Simulation summary

Within revTPSS, substitutional Br on the S site (Br_{S}) in a sheet of TiHfS₂Se₂ (doped with 25% bromine, biaxially strained in-plane by -1.6%) (remark: doubtful) is found to have a work function of 5.11 eV.

Within r²SCAN, the (010) surface of MgSi (space group P-1) (11.5 Å film) is found to have a calculated band gap of 0.00 eV.

Within r²SCAN, the (001) surface plane of orthorhombic iron disulfide (8.5 Å thick film) (remark: doubtful: it includes the strain energy of another functional's geometry) is found to have a surface energy of 1.55 J/m².

vacancy-ordered double perovskite cesium hafnium iodide was studied in B3LYP, where its calculated widest gap near the Fermi level equals 3.514 eV and its calculated gap between filled and empty levels equals 3.514 eV.

Within PBEsol, the (11-20) surface of L11 NiCu (space group R-3m) (6.2 Å film) (remark: doubtful) is found to have a spin polarisation near the Fermi level of -47.29 % and a largest spin moment on one atom of 0.443 μB.

SnSi3S8 (space group C2) was studied in PBE, where its mean electron mass equals 0.60 electron masses.

Within r2SCAN+rVV10, a sheet of ordered WS₁.₅Se₀.₅ (space group Pm, No. 6) (1 ML) is found to have a mean electron mass of 0.31 electron masses.

Within RPBE, a sheet of WSSe (space group R3m, No. 160) (thickness of 3 layers) (remark: doubtful) is found to have an electron affinity of 3.15 eV.

Substitutional Ge on the Ga site (Ge_{Ga}) (next to 4 N) in AlGa₂N₂P (space group P3m1, No. 156) (25% Ge doping) was studied in PBE, where its density of states within about 0.4 eV of the Fermi level equals 0.121 states/eV per atom.

The (010) surface of PdNi3 (space group P21/m) (7.2 Å film) was studied in PBEsol, where its surface energy equals 2.31 J/m².

Within PBEsol, Ta substituting for W in WMoO6 (space group P4mm) (1 in 4) is found to have a lattice constant a of 5.325 Å, a lattice constant c of 3.967 Å, a mean distance from the doped site to its 5 nearest neighbours of 1.936 Å and a change in volume per atom of 0.870 %.

The (112̄0) surface plane of CuPt-type In₀.₅Ga₀.₅As (10.4 Å thick film) was studied in PBEsol+D3, where its ionization potential equals 4.85 eV.

A sheet of SnTiS₂Se₂ (space group Pm, No. 6) (thickness of 2 layers) was studied in PBE+rVV10L, where its density of states within about 0.2 eV of the Fermi level equals 0.196 states/eV per atom.

V substituting for Cr in CrWCN (space group Pmm2) (25% V) was studied in r²SCAN, where its density of states within about 0.4 eV of the Fermi level equals 0.348 states/eV per atom.

The (001) surface of Sr2MnO4 (space group I4/mmm) (12.5 Å film) was studied in PBE (remark: not the ground state), where its largest spin moment on one atom equals 2.635 μB.

Within PBE, the (0001) surface plane of hcp cadmium (space group P6₃/mmc, No. 194) (7.9 Å thick film) (remark: doubtful) is found to have a density of states within about 0.2 eV of the Fermi level of 0.234 states/eV per atom.